Computed values

| compound | symmetry | system | method | result |
|---|---|---|---|---|
| CaZrIr2 | P4/mmm | - | DFT (LDA) | density of states within about 0.4 eV of the Fermi level 0.379 states/eV per atom |
| tetragonal CuRhMg4(100) slab | I422 | thickness t = 12.6 Å | DFT (r2SCAN) | work function 3.49 eV |
| tetragonal InNi5P | P4/mmm | V_In⁰, 28 atoms per supercell, pure elements as reference | DFT (r2SCAN) | formation energy 3.18 eV |
| hexagonal BaGeAs(11-20) slab | P-6m2 | thickness t = 13.7 Å | DFT (LDA) | density of states within about 0.2 eV of the Fermi level 0.291 states/eV per atom |